First-principles data

Within r2SCAN, a Zn atom (bonded to 4 O; 3.75 Å from the defect) at interstitial H (charge -1; as H on metal; nearest metals Zn at 1.6 Å, In at 2.1 Å, Zn at 2.1 Å, Ga at 3.0 Å and In at 3.2 Å) in low-density amorphous InGaZnO₄ (4.75 g/cm³) (remark: not checked against measurements; a learned potential made the glass; usually not the lowest form at this charge; without the cell's charged background, about 0.2 eV higher per unit of positive charge; with the core hole its sign may differ) is found to have an initial-state Zn 1s core-level binding energy shift relative to the Zn average in the defect-free film of 0.07 eV and a defect-induced initial-state shift in the Zn 1s binding energy of the same atom of 0.03 eV.